First-principles data

Crystal, Space group, System, experiment, Method, Remark, Result
spinel CoRh2O4, -, -, "a = 8.501 Å (spinel, quenched from 1073 K, X-ray diffraction)", DFT-r2SCAN, -, a-axis length 8.505 angstrom; ρ 7.097 g cm⁻³; mean nearest-neighbour (NN) spacing 1.996 angstrom; shortest bond length from O to its first coordination sphere 1.972 angstrom; longest O bond length in the first coordination shell 2.054 angstrom
InGa5N6, "P3m1, no. 156", -, -, HSE06@PBE, -, theoretical VBM–CBM gap 1.93 eV
ordered Si0.5Ge0.375Sn0.125, "P3m1, no. 156", -, -, PET-OMat-S (machine-learned potential), -, formation energy from the elements 0.09 eV per atom
Fe2PCl, -, "isolated sheet, +1% uniaxial strain along a shortest lattice vector", -, PET-OMat-S (machine-learned potential), -, "energy difference ΔE with respect to the unstrained lattice 0.122 meV/atom; σ_2D (uniaxial, tensile positive) 0.148 N/m"
ordered Ga0.5Al0.5Sb, "R3m, no. 160", -, -, DFT-PBE, -, V/N 30.1 Å3/atom
Ba2BiTaO6, I4/m, +2.4% uniaxial strain along [001], -, DFT (LDA), doubtful, shortest bond length from Ba to its first coordination sphere 2.718 angstrom
Re3Co3Pt2, Amm2, -, -, DFT (LDA), doubtful: it includes the strain energy of another functional's geometry, formation energy from the elements -0.04 eV per atom
ordered Hg0.25Cd0.75S0.75Se0.25, "P3m1, no. 156", -, -, SevenNet-0 (machine-learned potential), -, Voigt–Reuss–Hill shear modulus 13.24 GPa; isotropic Young's modulus in the Voigt–Reuss–Hill (VRH) scheme 36.39 GPa; c11 66.21 GPa; c12 41.55 GPa; c13 34.88 GPa; c33 79.35 GPa
rhombohedral In2O3, -, -, In2O3 (Ia-3): optical gap = 3.7 eV, HSE06@PBE, -, theoretical minimum vertical band gap 2.633 eV
MoSeTe, -, isolated sheet, -, DFT-HSE06, doubtful, ionization potential 5.92 eV
NbAl, "Cmme, no. 67", -, -, optB86b-vdW, doubtful: it relaxed to a cell whose proportions differ from the given one's by over 8%, DOS within ~0.2 eV of E_F 0.510 states/eV per atom; ⟨v_F⟩ 4.864 10⁵ m/s
t-HfO2, -, +3% biaxial strain in the (110) plane, unstrained HfO2 (phase not stated): band gap = 5.9 eV, HSE06@PBE, -, theoretical VBM–CBM gap 6.40 eV
Ca2RuTaO6, "I4/m, no. 87", -, -, MACE-MPA-0 (machine-learned potential), -, V/N 12.3 Å3/atom
Sn3Si5C4, P3m1, -, -, LAK, -, DOS within ~0.4 eV of E_F 0.168 states/eV per atom
Mg2ZnO3, "I4/mmm, no. 139", "+1.5% biaxial strain in the (001) plane, other dimensions held", -, DFT-PBEsol, -, energy difference ΔE with respect to the unstrained lattice 4.565 meV/atom; direction-averaged in-plane stress σ_ip (positive for tension) 5.323 GPa
2H-CuGaO2, -, -, -, MACE-MPA-0 (machine-learned potential), doubtful: it includes the strain energy of another functional's geometry, formation energy from the elements -1.46 eV per atom
BaFe2P2I2, Immm, no spin, -, DFT-r2SCAN, -, DOS within ~0.4 eV of E_F 0.659 states/eV per atom
BaCoPtSn2, P4/nmm, -, -, DFT-PBE, -, V/N 23.6 Å3/atom
MnPtNi2, Pmm2, -, -, DFT (LDA), -, DOS within ~0.2 eV of E_F 1.212 states/eV per atom; ⟨v_F⟩ 2.227 10⁵ m/s; electron spin polarization in an energy window around E_F -0.07 %; largest local spin magnetic moment μ_spin 3.211 μ_B
GeWO5, "Pm, no. 6", on the lattice of SnWO5, -, DFT-r2SCAN, -, theoretical VBM–CBM gap 0.21 eV
TaNbS5, "P2/m, no. 10", -, -, DFT (LDA), -, DOS within ~0.4 eV of E_F 0.540 states/eV per atom
BaPbZr2O6, "Pmm2, no. 25", "+3% biaxial strain in the (001) plane, other dimensions held", -, vdW-DF, doubtful, directionally averaged hole effective mass (harmonic mean) 1.732 mₑ
CaCo2O4, "Fd-3m, no. 227", -, -, PET-OMat-S (machine-learned potential), -, ΔE relative to Pnma 61.67 meV/atom
BiInSe3, -, "isolated sheet, +3.6% uniaxial strain in its plane, at right angles to a shortest lattice vector", -, DFT (LDA), -, theoretical VBM–CBM gap 0.69 eV